Calculated properties

- Co21Ga2B6 (Fm-3m), at 600 K: DFT-r2SCAN 100 × F_cubic/F_harmonic at classical thermal displacements 25, 100 × τ_4ph⁻¹/τ_total⁻¹ for heat-carrying modes 14, coherence contribution to lattice thermal conductivity in percent 22